DFT results

r2SCAN predicts that O48 Pb16 Pd1 Ti3 Zr12 (P1) has a density of 7.97 g cm⁻³ and an E_coh of 5.90 eV atom⁻¹.
r2SCAN predicts that In1 Y4 Zn3(01-12) (R-3m) has a WF of 3.19 eV.
r2SCAN gives Li2 Se4 Sn1 Sr1 (I-42m) a r2SCAN-calculated ε_inf of 5.39.
PBEsol gives Hf3 In1 N2 (P6_3/mmc) a shear modulus of elasticity of 113 GPa and an elastic modulus (E) of 282 GPa.